Calculated properties

Formula  Space group  Case  Method  Substitution energy [eV]
alpha-H2O4U  -  plutonium on the uranium site (Pu(U)), sublattice concentration 1/8  MACE-MPA-0+D3(BJ) (machine-learned potential)  2.12
ordered LiNbSe1.5S0.5  No. 156  tungsten on the niobium site (W(Nb)) (next to 3 S and 3 Se), sublattice concentration 1/8  DFT-PBEsol  2.72